Simulation summary

With r2SCAN+rVV10, we obtain for TiN(111), with a full layer of O in the places of the next N, after adsorbing 19.4 Cl per nm² (0.93 nm² slab cell) (remark: a rebuilt layer, which a real surface needn't reach) a surface work function of 6.45 eV and a shift in work function (ΔΦ) caused by the surface modification of 0.81 eV.